According to r2SCAN+U, Co2AsO6 (space group Pnn2) has a volume of 9 Å³ per atom.

At the r2SCAN+U level, Br3MnNa (space group R-3, No. 148) shows a volume of 28 Å³ per atom.

According to HSE06, HgLi2O2 (space group I4/mmm, No. 139) has a volume of 14 Å³ per atom.

According to PBE, Cl2I2Zr (space group P2/m, No. 10) has a volume of 42 Å³ per atom.

At the PBE+U level, LiNiO2 (space group P2/c, No. 13) shows a volume of 9 Å³ per atom.

According to r2SCAN+rVV10, AsBa2NaTe (space group P4/nmm, No. 129) has a volume of 37 Å³ per atom.

According to r2SCAN, NSi3V5 (space group P6_3/mcm, No. 193) has a volume of 12 Å³ per atom.

At the r2SCAN level, CaRh2Zn3 (space group P6/mmm) shows a volume of 17 Å³ per atom.